{"compound": "monoclinic HfO2", "space_group": "P21/c", "system": "Si on Hf's site next to interstitial F, charge -1, C1 symmetry, local vibrational mode: the highest of 4, shared by the defect's Si and F", "method": "HSE06 at r²SCAN's lattice", "remark": "its lab check passed, but had no case like this", "harmonic wavenumber ν̃ [cm⁻¹]": 1091}
{"compound": "Co(0001) with an adatom", "system": "reaction Co(PF3)2* → Co(PF3)2(g) at the added Co atom (originally bonded to 3 Co), 1.31 nm² cell", "method": "rev-vdW-DF2//r²SCAN+rVV10", "remark": "not checked against measurements; a state may be metastable", "desorption energy of the volatile etch product [eV]": 3.40}
{"compound": "Si", "space_group": "Fd-3m, no. 227", "system": "1/2[1-10](111) slip, shuffle plane, n-type with a carrier density of 10×10²⁰ cm⁻³", "method": "HSE06 on r²SCAN geometries", "remark": "not checked against measurements; the cell has little or no gap", "unstable stacking fault energy γ_usf with relaxation only normal to the slip plane [mJ/m²]": 1613}
{"compound": "zinc blende GaAs", "system": "complex of a Si substitutional on As and a N substitutional on As, q = -1", "method": "r2SCAN", "atoms-in-molecules (AIM) charge of one gallium atom 1.1 Å from the defect's center [e]": 0.68, "avg. Bader charge (2 Ga sites, 2.8 Å from defect center) [e]": 0.87, "avg. Bader charge (2 Ga sites, 3.1 Å from defect center) [e]": 0.48, "avg. Bader charge (4 As sites, 3.4 Å from defect center) [e]": -0.68, "atoms-in-molecules (AIM) charge of one gallium atom 3.8 Å from the defect's center [e]": 0.88, "partial charge q from Bader analysis of one Ga atom 4.2 Å away from the defect center, the lower in signed value of 2 types there [e]": 0.50}
{"compound": "rock salt AlN with compensating vacancies on 2.08% of the cation sites and compensating vacancies on 2.08% of the N sites", "system": "stress-free, Al47N47 cell", "method": "LDA", "unit-cell dimension a [Å]": 4.017}
{"compound": "an isolated pair of neutral Si and Ni atoms", "system": "lowest electronic state found, head-on collision, by centre-of-mass energy", "method": "scalar-relativistic ωB97M-V", "remark": "not checked against measurements", "r_min at 1 eV [Å]": 1.553, "r_min at 3 eV [Å]": 1.474, "r_min at 10 eV [Å]": 1.314, "r_min at 30 eV [Å]": 1.108, "r_min at 100 eV [Å]": 0.875, "r_min at 300 eV [Å]": 0.675}
{"compound": "quartz (SiO2)", "space_group": "P3221, no. 154", "system": "Cu at an interstitial site, charge 0, spin 1/2, about C2 symmetry, nucleus: Si with 4 O at 1.64 to 1.71 Å and 1 Cu at 2.33 Å, 2.33 Å from the atom with the most spin", "method": "PBEsol on HSE06 geometries", "remark": "this charge is never the stable one", "N↑ − N↓ in the atom's Voronoi cell [electrons]": 0.149}
{"compound": "the reaction NH* + O* → OH* + N* on Si-terminated CoSi2(111)", "method": "harmonic transition-state theory on optB88-vdW//rev-vdW-DF2", "remark": "the same calculation in rev-vdW-DF2 missed its lab check on barriers", "log10 of the forward reaction rate per site in s⁻¹ at unit coverages and 200 °C": 8.1, "log10 of the forward reaction rate per site in s⁻¹ at unit coverages and 300 °C": 8.9, "log10 of the forward reaction rate per site in s⁻¹ at unit coverages and 400 °C": 9.6}
{"compound": "bare amorphous InGaZnO4", "system": "surface Zn atom (bonded to 3 O, and to As of the adsorbate; 1.6 Å below the adsorbate-free surface's top heavy atom) beside intact adsorbed AsH3, coverage 0.86 per nm²", "method": "PBEsol ΔSCF on r²SCAN+rVV10 geometries", "remark": "its lab check passed, but had no case like this; one small patch, and a learned potential made the glass; its calibration, in a metal, may not carry over", "Zn 2p3/2 BE (vs. E_vac of the adsorbate-free surface, one-point calibration to experiment) [eV]": 1027.56}
{"compound": "uncovered (0001) face of ruthenium", "system": "C atom (in C14H16Ru; bonded to 2 C and Ru, and to 2 Ru of the surface) of reacted Ru(EtCp)2 (split into C14H16Ru (on Ru) and 2 × H (on Ru)), surface coverage 0.99 nm⁻²", "method": "r²SCAN on r²SCAN+rVV10 geometries", "remark": "other products may be lower", "Bader charge on C in the ground state [e]": -0.23, "Bader charge on core-ionised C, counting the hole's positive charge [e]": -1.09, "Bader electron gain ΔN of the adsorbate in response to core ionization (overestimates the transferred charge)": 0.84}
{"compound": "Σ49 (853)[-111] symmetric tilt grain boundary in fcc Cu", "method": "r2SCAN", "remark": "this method missed its lab check", "grain boundary formation energy [J/m2]": 0.967, "interface excess volume per area [Å]": 0.26}
{"compound": "gaseous SiOF", "system": "name: fluorooxosilicon", "method": "r²SCAN-D4//ωB97X-D3(BJ)", "adiabatic ionization potential [eV]": 10.22}
{"compound": "c-In2O3", "system": "Hf substitutional on In, C2 site of the In sublattice, net charge +1, 1x10^20 defects per cm^3, ignoring scattering by free electrons and holes", "method": "PBEsol (partly with r²SCAN force constants) + T-matrix and Boltzmann transport", "remark": "the same calculation in r2SCAN missed its lab check on dopants that give free carriers; the defect's scattering is probably a little low", "average phonon-defect scattering rate at 0.5 THz [ns⁻¹]": 0.0078, "average phonon-defect scattering rate at 1 THz [ns⁻¹]": 0.14, "average phonon-defect scattering rate at 1.5 THz [ns⁻¹]": 0.82, "average phonon-defect scattering rate at 2 THz [ns⁻¹]": 3.2, "average phonon-defect scattering rate at 3 THz [ns⁻¹]": 20, "average phonon-defect scattering rate at 4 THz [ns⁻¹]": 26}
{"compound": "InP(110) surface carrying 4.1 adsorbed chlorine atoms per nm², with no adsorbates beforehand", "system": "surface unit cell of 1.47 nm²", "method": "r²SCAN+rVV10", "remark": "a rebuilt layer, which a real surface needn't reach; from a provisional projection", "average ICOHP per intact In–P backbond prior to modification, for raised surface In coordinated to 2 added Cl [eV]": -5.07, "post-modification average ICOHP of the intact back-bonds to P from a raised surface In coordinated to 2 added Cl [eV]": -4.34}
{"compound": "gas-phase reaction SiCl3OCH(CH2N(CH3)2)(CH3) → CH3CHCHN(CH3)CH3 + SiCl3OH", "method": "CCSD(T)//PBE0-D3(BJ)", "remark": "not checked against measurements", "Δ_rH(298 K) [kJ mol⁻¹]": 51.2}
{"compound": "reaction Al(CH3CH(CH2)CH3)(iPr-amd)* → Al(CH3CH(CH2)CH3)* + iPr-amd* on Al-terminated θ-CuAl2(001)", "system": "iPr-amd: N,N'-diisopropylacetamidinate", "method": "rev-vdW-DF2", "remark": "this method puts whole depositions too far uphill", "surface reaction energy ΔE, each adsorbate in its own cell [eV]": 0.18}
{"compound": "a shorted capacitor of polar (Pca21) Hf0.5Zr0.5O2 (001) on W(110) and under Mo(110)", "system": "8 cation planes thick, ordered alloy, bcc W and bcc Mo strained to fit the film, abrupt single-domain model, polarization counted from cubic fluorite", "method": "TASK on r²SCAN+rVV10 geometries", "remark": "not checked against measurements; sensitive to the k-mesh", "Φ_Bn(P↑) − Φ_Bn(P↓), averaged over both interfaces [eV]": -0.31}
{"compound": "B1 MgO", "system": "S substitutional on O, spin magnetic moments of 1 and 0 μB in charge states +1 and 0, respectively", "method": "HSE06", "remark": "such values missed their lab check", "E(q = +1, R_eq of q = 0) − E(q = +1, R_eq of q = +1) [eV]": 0.84, "dimensionless Huang–Rhys coupling constant S for the defect relaxing in charge state +1 from its charge 0 geometry": 13, "energy of the effective phonon mode at charge +1, 1D configuration coordinate for the +1/0 transition [meV]": 51, "E(q = 0, R_eq of q = +1) − E(q = 0, R_eq of q = 0) [eV]": 1.00, "dimensionless Huang–Rhys coupling constant S for the defect relaxing in charge state 0 from its charge +1 geometry": 15, "energy of the effective phonon mode at charge 0, 1D configuration coordinate for the +1/0 transition [meV]": 58}
{"compound": "a-InGaO (In:Ga = 3:1)", "system": "O atom (bonded to 2 In and 1 Ga at 1.87 to 2.12 Å) (the lower in coupling of 2 such), non-defective cell, melt-quench realization 1", "method": "r²SCAN with semicore states", "remark": "such values missed their lab check; a learned potential made the glass", "nuclear quadrupole coupling constant C_Q of ¹⁷O [MHz]": 3.83}
{"compound": "germanium dangling bond with two Ge neighbors and one O neighbor, near the interface between Ge(001) and SiO2", "system": "0.6 Å into the Ge from interface 1, total charge 0, reaction: Ge• + H2 → Ge-H + H", "method": "HSE06 + transition-state theory with a kT/h prefactor", "remark": "one path at one site in one model; the released atom ends up bonded, not free; not checked against measurements", "log10 of the ZPE-corrected forward rate constant in s⁻¹ at 125 °C": 3.2, "log10 of the ZPE-corrected forward rate constant in s⁻¹ at 400 °C": 7.4}
{"compound": "zinc blende Ge0.5Si0.5", "system": "N substitutional on Ge, ordered model, charge state 0, 1 unpaired spin, off-center N after relaxation, defect density 1e20 cm^-3", "method": "HSE06 (partly with r²SCAN force constants) + T-matrix and Boltzmann transport", "remark": "the same calculation in r2SCAN missed its lab check; leaves out scattering by the defect's spin or reorientation; from a small supercell, whose images affect the defect strongly; the real, disordered material conducts heat much less well", "reduction in lattice thermal conductivity at 300 K [%]": 64, "additional thermal resistivity at 300 K [m K/kW]": 13}
{"compound": "a-Al2O3 (7.2 F/nm²)", "system": "etch step *AlF2 + *O + HF(g) + H2O(g) → *AlF2-F + *O-H + H2O(g) (HF splitting its H-F bond over AlF2 and O, with H2O as the proton's relay), Al site with initial bonds d(Al–F) = 1.65 and 1.72 Å, d(Al–O) = 1.79 and 1.82 Å, A_cell = 1.11 nm²", "method": "RPBE//r²SCAN+rVV10", "remark": "not checked against measurements; one patch of a glass that a learned potential made; one site of one small amorphous model; other bonds change too; the surface is metastable, as it has a lower form", "energy of the separated products relative to the separated reactants [eV]": -0.50, "energy of the separated products relative to the separated reactants for the best site found [eV]": -1.47, "ΔE (separated reactants → adsorbed products) [eV]": -0.66}
{"compound": "gas-phase reaction Te(iBu)2 → TeH(iBu) + Me2C=CH2", "method": "PBE0-D3(BJ)", "remark": "not checked against measurements", "ΔH_rxn at 298 K [kJ mol⁻¹]": 87.6, "entropy of reaction at 298 K and 1 bar [J/(mol K)]": 184}
{"compound": "yttrium cobalt boride YCo2B2", "space_group": "I4/mmm, no. 139", "method": "RPBE", "remark": "not checked against measurements", "EPC constant λ": 0.222, "λ_tr (∥ a)": 0.219, "transport EPC constant λ_tr (c axis)": 0.246, "logarithmic average phonon frequency ω_log [meV]": 30.6}